DFT results

With r²SCAN+rVV10, we obtain for the reaction CoCp2 → C10H9Co* + H* (by C-H scission; CoCp2 = bis(cyclopentadienyl)cobalt) at a full inhibitor layer of aniline (bound by aniline → C6H6N* + ½ H2; 2.0 per nm²) on clean Co(0001) surface (1.47 nm² of surface per supercell) (remark: an unconfirmed saddle; the inhibitors move aside, over an unknown barrier) a qB(reacting Co, TS) from Bader charge analysis of 0.05 e, a qB(reacting C, TS) from Bader charge analysis of -0.22 e and a qB(reacting H, TS) from Bader charge analysis of -0.10 e.